Formula & Space group & System & Theory & Remark & Result \\
\hline
Ag$_2$TlAlS$_4$ & I-4 & indium replacing aluminum (In$_{\mathrm{Al}}$), substituted fraction x = 1/4 & hybrid DFT (HSE06) & doubtful & computed largest energy gap near the Fermi level 1.401 eV \\
rock-salt HfC & Fm-3m & Br substituting for C, 1 in 16 & DFT (r2SCAN) & - & ΔE$_{sub}$ 2.7 eV \\
hafnium(IV) sulfide (HfS$_2$) & R-3m & - & optB88-vdW & - & m$_h$* (harmonic average over directions) 0.734 m_0 \\
MoRu6 & - & (001) film, about 12 Å thick ({210} on the underlying cubic axes) & N12 & - & computed bandgap energy 0.0 eV \\
Mo4GaS8 & F-43m & Se substituting for S (3-fold site), 12.5% Se & hybrid DFT (HSE06) & - & total magnetization of the cell 0.999 μB; largest on-site spin moment 0.251 μB \\
Cd$_8$Te$_3$Se$_4$S & P3m1 & - & Stillinger-Weber (force field) & - & incompressibility 49 GPa \\
Ti$_2$PdSi$_2$ (100) surface & P4/mbm & d$_{slab}$ = 12.4 Å & DFT-PBEsol & - & work function 3.8 eV \\
Y5PdIn4 & P4/mmm & (110) surface, 7.4 Å film & HISS & - & density of states within about 0.2 eV of the Fermi energy 0.584 states/eV per atom \\
AgTlO$_2$ (11-20) surface & R-3m & d$_{slab}$ = 6.9 Å & DFT (r2SCAN) & - & nearest-neighbor distance averaged over all atoms 2.086 angstrom; slab thickness between the outermost nuclei 5.178 angstrom; shortest interatomic distance 2.055 angstrom \\
ZrSiC$_2$ & Cm & - & DFT-PBEsol & - & density of states within about 0.4 eV of the Fermi energy 0.125 states/eV per atom \\
PtNb$_2$Te$_6$ & C2/m & freestanding sheet, thickness 1 layer & rVV10 & - & heat of formation -0.2 eV/atom \\
Nb$_5$AlSn$_2$ (101) surface & I4/mcm & d$_{slab}$ = 11.6 Å & hybrid DFT (HSE06) & doubtful: it includes the strain energy of another functional's geometry & specific surface energy 2.0 J m⁻² \\
Nb$_6$Mo$_5$Al & C2/m & - & OFR2 & - & density of states within about 0.4 eV of the Fermi energy 0.657 states/eV per atom \\
CoPt & - & thin film exposing the (10-10) face, thickness of about 9 Å, with substitution of the outermost Pt by Al & HSE03 & - & magnetic moment 1.1 Bohr magnetons per atom \\
VWIrRh$_5$ & Amm2 & - & hybrid DFT (HSE06) & - & heat of formation -0.4 eV/atom \\
Cs$_2$PdS$_2$ (100) surface & Cmc2$_1$ & d$_{slab}$ = 7.4 Å & r2SCAN+D3(BJ) & - & specific surface energy 0.7 J m⁻² \\
TaRh2Ni & P4/mmm & - & vdW-DF-C09 & - & density of states within about 0.4 eV of the Fermi energy 0.675 states/eV per atom \\
In$_2$AsSb & P-4m2 & - & PET-MAD-S 1.6 (machine-learned potential) & - & mean atomic volume 32 Å3/atom \\
BaCaBiBr (10-11) surface & R-3m & d$_{slab}$ = 9.0 Å & HISS & - & valence band maximum below the vacuum level 4.1 eV \\
RuIrPd & P3m1 & neutral vacancy on the palladium sublattice (V$_{\mathrm{Pd}}$) (site 1 of 2), vs. pure elements, 54 atoms/cell & DFT (r2SCAN) & - & formation enthalpy 1.2 eV \\
Hg$_2$SrZnO$_4$ & P2/m & - & DFT-PBEsol & - & mixing energy relative to HgZnO$_2$ and HgSrO$_2$ in the R-3m structure 73.68 meV atom⁻¹ \\
Heusler ScCu$_2$Ga & Fm-3m & - & WC & - & computed bandgap energy 0.0 eV \\
La$_4$BiAs$_2$ & P2$_1$/m & phosphorus replacing arsenic (P$_{\mathrm{As}}$), substituted fraction x = 1/8 & HISS & - & density of states within about 0.4 eV of the Fermi energy 0.595 states/eV per atom \\
La$_2$Ir$_4$NiGe$_3$ & P-4m2 & platinum replacing iridium (Pt$_{\mathrm{Ir}}$) (site 2 of 3), substituted fraction x = 1/12 & HSEsol & - & density of states within about 0.4 eV of the Fermi energy 0.451 states/eV per atom \\